Calculated properties

At the optB86b-vdW level, Ag5Si (space group Amm2) shows a density of states within about 0.2 eV of the Fermi energy of 0.318 states/eV per atom. According to LAK, PbGe3C2 (space group P3m1) has a density of states within about 0.2 eV of the Fermi energy of 0.107 states/eV per atom. According to SOGGA, CoNiPd2 (space group P-6m2) has a density of states within about 0.2 eV of the Fermi energy of 1.383 states/eV per atom, an electron spin polarization in an energy window around EF of -77.35 % and a maximum local spin moment of 1.928 μ_B. At the PBEsol level, ZrS (space group P4/nmm) (uniaxially strained by +2% along [100]) shows a density of states within about 0.2 eV of the Fermi energy of 0.655 states/eV per atom, a mean Fermi velocity ⟨vF⟩ of 5.042 10⁵ m/s, a strain energy of 1.620 meV/atom and a uniaxial stress (+ tensile, − compressive) of 1.800 GPa. At the HSE06 level, ZnIr2Ge (space group Fm-3m) shows a density of states within about 0.2 eV of the Fermi energy of 0.156 states/eV per atom and a mean Fermi velocity ⟨vF⟩ of 5.104 10⁵ m/s. At the WC level, Ag2CuS2 (space group P21/c) shows a density of states within about 0.2 eV of the Fermi energy of 0.375 states/eV per atom. According to BEEF-vdW, Ni2P (space group I4/mcm) (keeping the Ni2B lattice) has a density of states within about 0.2 eV of the Fermi energy of 0.322 states/eV per atom. At the r2SCAN+rVV10 level, ScPd6Si2 (space group P-62m) shows a density of states within about 0.2 eV of the Fermi energy of 0.223 states/eV per atom. According to v2-sregTM, Np (space group P4/nmm) (+1% biaxial strain in the (001) plane) has a density of states within about 0.2 eV of the Fermi energy of 2.144 states/eV per atom and a mean Fermi velocity ⟨vF⟩ of 2.071 10⁵ m/s. According to PBEsol, Pd3Cu2In2 (space group R-3m) has a density of states within about 0.2 eV of the Fermi energy of 0.358 states/eV per atom. According to MS2, ZrMo2SiC4 (space group P3m1) has a density of states within about 0.2 eV of the Fermi energy of 0.329 states/eV per atom. At the mBEEF level, BaMn2NP (space group Cmcm) (remark: not the ground state) shows a density of states within about 0.2 eV of the Fermi energy of 0.727 states/eV per atom and an electron spin polarization in an energy window around EF of 2.67 %. At the r2SCAN level, InTe2 (space group P-3m1) (ε_biax = +1% in the (10-10) plane, all other strains zero) shows a density of states within about 0.2 eV of the Fermi energy of 0.594 states/eV per atom, a mean Fermi velocity ⟨vF⟩ of 7.021 10⁵ m/s, a strain energy of 1.933 meV/atom and a mean in-plane stress (negative in compression) of 0.962 GPa. According to r2SCAN+SOC, SrCd2Sn2 (space group P21/m) (keeping the SrZn2Sn2 lattice) has a density of states within about 0.2 eV of the Fermi energy of 0.158 states/eV per atom. According to LDA, Ti4IrNi3 (space group R-3m) (+1.6% biaxial strain in the (0001) plane, other dimensions held) has a density of states within about 0.2 eV of the Fermi energy of 1.357 states/eV per atom. At the HSE03 level, Cs2AgSnBr5Cl (space group I4mm) shows a density of states within about 0.2 eV of the Fermi energy of 0.139 states/eV per atom. According to r2SCAN, rock-salt InP (space group Fm-3m) (-1.5% biaxial strain in the (001) plane) has a density of states within about 0.2 eV of the Fermi energy of 0.491 states/eV per atom, a mean Fermi velocity ⟨vF⟩ of 7.000 10⁵ m/s, a strain energy of 5.775 meV/atom and a mean in-plane stress (negative in compression) of -3.042 GPa. According to optB88-vdW, Hf3Rh2PdAl3 (space group P-62m) has a density of states within about 0.2 eV of the Fermi energy of 0.466 states/eV per atom. At the PBEsol+SOC level, Fe5Al3 (space group Im-3m) (-1% biaxial strain in the (001) plane) shows a density of states within about 0.2 eV of the Fermi energy of 0.953 states/eV per atom, a maximum local spin moment of 2.111 μ_B and a maximum absolute m_orb over all atomic sites of 0.043 μ_B. At the PBEsol level, FeSc2Si2 (space group Immm) shows a density of states within about 0.2 eV of the Fermi energy of 0.682 states/eV per atom, a modulus of rigidity (Hill average) of 87.49 GPa, a polycrystalline Young's modulus (Hill) of 216.0 GPa, an isotropic Poisson ratio (VRH) of 0.234, a speed of sound (longitudinal, polycrystalline) of 7.663 km s⁻¹ and a transverse sound velocity vt of the polycrystalline aggregate of 4.513 km s⁻¹. At the PBEsol level, Ru5Pt4 (space group I4/mmm) shows a density of states within about 0.2 eV of the Fermi energy of 0.875 states/eV per atom. At the HISS level, CsCl-type VRu (at 4 GPa) shows a density of states within about 0.2 eV of the Fermi energy of 1.107 states/eV per atom and a mean Fermi velocity ⟨vF⟩ of 4.375 10⁵ m/s. According to PBEsol, FeCo2Ni (space group I-4m2) (ε_biax = +1.6% in the (001) plane, all other strains zero) has a density of states within about 0.2 eV of the Fermi energy of 0.845 states/eV per atom, a mean Fermi velocity ⟨vF⟩ of 3.246 10⁵ m/s, an electron spin polarization in an energy window around EF of -59.82 %, a maximum local spin moment of 2.596 μ_B, a MAE per atom (> 0 for easy axis) of 0.027 meV/atom and a MAE per unit volume (positive for easy-axis anisotropy) of 0.394 MJ/m³. At the r2SCAN level, LiZrNiIn (space group P4/nmm) shows a density of states within about 0.2 eV of the Fermi energy of 0.427 states/eV per atom.